DFT results

1. C10H24P2O4 (C2/m, monoclinic): HSE06+D3(BJ) calculated direct band gap 5.051 eV
2. hafnium germanate (P-4m2, tetragonal): PBE0 calculated bandgap 3.28 eV
3. Mg3Hg2Te5 (I-4m2, tetragonal): mTASK conduction-band effective mass 0.24 m_0
4. Nb3MoRu2 (P4/mmm, tetragonal): GGA-PBEsol G_VRH 78.10 GPa, Young's modulus (Voigt–Reuss–Hill average) 212.0 GPa, elastic constant C11 339.3 GPa, elastic constant C12 221.3 GPa, elastic constant C13 181.7 GPa, elastic constant C33 383.7 GPa
5. Ir2CoPdSi2 (P3m1, trigonal), with the lattice vectors of Ir2CoNiSi2: HISS calculated bandgap 0.00 eV
6. As4Te3S3 (Cm, monoclinic): r2SCAN+D3(BJ) cell volume per atom 25.3 Å³/atom
7. LiNbIrAl (P-42m, tetragonal): r2SCAN meta-GGA cell volume per atom 14.8 Å³/atom
8. C12H8N2Te4 (P-1): HSE06+D3(BJ) E_form 0.27 eV per atom